DFT results

PBEsol+SOC predicts that a (100) slab of HfFeGe (hafnium iron germanide) (I4/mmm, tetragonal) (3.7 Å film) has a theoretical VBM–CBM gap of 0.00 eV.

HSE06 predicts that In5SbP2S3 (Pmm2, orthorhombic) has a theoretical VBM–CBM gap of 0.80 eV.

HSE06 gives a (010) slab of RaMg2S3 (radium magnesium sulfide) (Immm, orthorhombic) (7.8 Å film) a theoretical VBM–CBM gap of 2.86 eV.

HSE03 predicts that a (100) slab of YbFe4Ge2 (ytterbium iron germanide) (P42/mnm, tetragonal) (7.1 Å film) has a theoretical VBM–CBM gap of 0.00 eV.

PBEsol+DMFT predicts that a 2D sheet of MnFeS2 (manganese iron sulfide) (P-4m2, tetragonal) (2 layers) has a theoretical VBM–CBM gap of 0.00 eV.

HSE06 predicts that a (100) slab of Mg-W-Rh compound Mg3WRh4 (I4/mmm, tetragonal) (6.5 Å film) has a theoretical VBM–CBM gap of 0.00 eV.

HSE12s predicts that the (100) surface of Au2PdSn (I-4m2) (6.1 Å film) has a theoretical VBM–CBM gap of 0.00 eV.

HSE12 predicts that a (11-20)-oriented CdHg3Se2Te2 surface (R3m, rhombohedral) (6.7 Å film) has a theoretical VBM–CBM gap of 1.80 eV.